Calculated properties

LDA run on BaPbPI [Pmm2] finished: theoretical band gap = 0.00 eV